Calculated properties

monoclinic Ga$_{2}$In$_{2}$SSe$_{3}$ (Pm, monoclinic), -1% equibiaxial strain in (001)
functional: LDA
energy relative to the unstrained cell: 1.602 meV/atom
mean in-plane stress, positive in tension: -1.044 GPa